Computed values

crystal & symmetry & case & functional & median free path ℓ of the phonons that carry heat [nm] & median group velocity v$_{g}$ of the heat carriers [km s⁻¹] & median heat-carrier lifetime [ps] \\
\hline
Al$_{4}$CON$_{2}$ & I$\bar{4}$2m & for T = 300 K & DFT (r2SCAN) & 72 & 5.8 & 12 \\